Compound	Symmetry	Case	Theory	Remark	Result
HfZrO4	Pc	Mg on Hf's site next to W on Hf's site, an ordered alloy, in its lowest form at each charge	DFT-HSE06	not checked against measurements	transition level above valence band (-1/-2) 3.88 eV; pressure coefficient of the transition level's height above the valence band (-1/-2) 15 meV/GPa; pressure coefficient of the transition level's depth below the conduction band (-1/-2) -4 meV/GPa
C	Fd-3m	Mg on C's site next to S on C's site, in its lowest form at each charge	DFT-r2SCAN	the spin is unsure; one charge would lose its carrier to a band	transition level above valence band (+2/+1) -0.26 eV; pressure coefficient of the transition level's height above the valence band (+2/+1) -8 meV/GPa; pressure coefficient of the transition level's depth below the conduction band (+2/+1) 13 meV/GPa
a vacancy of Mo beside O on Se's site in free-standing monolayer 2H-MoSe2	-	-	r²SCAN+rVV10 + spin-orbit coupling	such values missed their lab check	transition level above valence band (+1/0) -0.11 eV; transition level below conduction band (+1/0) 1.57 eV; transition level relative to the vacuum level (+1/0) -5.59 eV; transition level above valence band (0/-1) 0.75 eV; transition level below conduction band (0/-1) 0.71 eV; transition level relative to the vacuum level (0/-1) -4.73 eV
monoclinic HfO2	P21/c	In on Hf's site next to interstitial H, in its lowest form at each charge	DFT-r2SCAN	the pair may not be bound; not checked against measurements	transition level above valence band (0/-2) 3.55 eV; pressure coefficient of the transition level's height above the valence band (0/-2) 17 meV/GPa; pressure coefficient of the transition level's depth below the conduction band (0/-2) -12 meV/GPa
added rhodium atom in amorphous SiOₓ at x = 1.5	-	mean over the most stable site of each cell	DD-PBE0 on r²SCAN geometries	not checked against measurements; the glass is a bond-switching model; charge or spin leaves the guest in some cells; inside a band	transition level above valence band (+3/+2) -0.08 eV
tetragonal TiSrO3	I4/mcm	Sr-site vacancy, total spin moment of 1 μB in the -1 charge state and 0 μB in the -2 charge state	DFT-HSE06	one charge is never the lowest (negative U); depends on the cell's size; the host itself traps this carrier about as well; may include a distortion of the host itself	transition level above valence band (-1/-2) 0.28 eV; transition level below conduction band (-1/-2) 3.07 eV
α-Al2O3	R-3c	interstitial Ta, net spin 1 μB at charge 0 and 2 μB at charge -1, in a metastable form at charge 0	DD-r²SCAN	one charge is never the lowest (negative U); the spin is unsure	transition level above valence band (0/-1) 8.38 eV; transition level below conduction band (0/-1) 1.77 eV
bixbyite In2O3	Ia-3	Zr on In's site next to interstitial O, in its lowest form at each charge	DFT-r2SCAN	the pair may not be bound; one charge would lose its carrier to a band; not checked against measurements	transition level above valence band (+2/+1) -0.32 eV; pressure coefficient of the transition level's height above the valence band (+2/+1) -15 meV/GPa; pressure coefficient of the transition level's depth below the conduction band (+2/+1) 49 meV/GPa
CO group replacing one Se atom in a suspended 1T-PtSe2 monolayer	-	-	rev-vdW-DF2	such values missed their lab check	transition level above valence band (+1/0) 0.03 eV; transition level below conduction band (+1/0) 1.28 eV; transition level relative to the vacuum level (+1/0) -5.84 eV; transition level above valence band (0/-1) 1.05 eV; transition level below conduction band (0/-1) 0.26 eV; transition level relative to the vacuum level (0/-1) -4.81 eV
β-Si3N4	-	P dopant on a Si site complexed with a N-site vacancy, on N bonded to 3 Si at 1.74 Å on average, magnetization 1 μB per cell at charge +1 and 0 μB per cell at charge 0	DFT-r2SCAN	one charge is never the lowest (negative U); this method missed its lab check	transition level above valence band (+1/0) 1.01 eV; transition level below conduction band (+1/0) 3.98 eV
baddeleyite (ZrO2)	-	As dopant on an O site, O site surrounded by 3 Zr atoms averaging 2.09 Å away, m_tot(q = +3) = 0 μB, m_tot(q = +2) = 1 μB, q = +3 not in its ground-state configuration	HISS	it has rearranged away from the named sites; one charge is never the lowest (negative U); this method missed its lab check	transition level above valence band (+3/+2) 3.50 eV; transition level below conduction band (+3/+2) 2.64 eV
4H-SiC	P6_3mc	vanadium dopant on a Si site complexed with a C self-interstitial, ground-state configuration in each charge state	DFT-r2SCAN	not checked against measurements	transition level above valence band (0/-1) 1.68 eV; pressure coefficient of the transition level's height above the valence band (0/-1) 0 meV/GPa; pressure coefficient of the transition level's depth below the conduction band (0/-1) 2 meV/GPa
an extra Ir atom in amorphous HfAl2O5	-	mean over cells' lowest sites	DD-PBE0 on r²SCAN geometries	not checked against measurements; a learned potential made the glass	transition level above valence band (+3/+2) 2.40 eV; transition level above valence band (+2/+1) 3.16 eV; transition level above valence band (+1/-1) 4.72 eV
Ta_Hf–V_S complex in free-standing monolayer 1T-HfS2	-	-	r²SCAN+rVV10	such values missed their lab check	transition level above valence band (+2/+1) 0.86 eV; transition level below conduction band (+2/+1) 0.77 eV; transition level relative to the vacuum level (+2/+1) -5.85 eV; transition level above valence band (+1/0) 1.31 eV; transition level below conduction band (+1/0) 0.31 eV; transition level relative to the vacuum level (+1/0) -5.39 eV
ordered Mg0.5Zn0.5Se	P-4m2	P at an interstitial site, alloy with an ordered atomic arrangement	DFT-HSE06	a lower state may be missing; a charge may not be stable; the host's gap may be too narrow; this method missed its lab check	transition level above valence band (+1/0) 1.54 eV; transition level below conduction band (+1/0) 1.40 eV; transition level above valence band (0/-1) 1.69 eV; transition level below conduction band (0/-1) 1.25 eV
cubic ZnS	-	Ti at an interstitial site	r²SCAN with HSE06 band edges	a lower state may be missing; less sure for a partly filled d or f shell; the host's gap may be too narrow; the guest may have taken a host atom's site	transition level above valence band (+1/0) 3.25 eV; transition level below conduction band (+1/0) 0.13 eV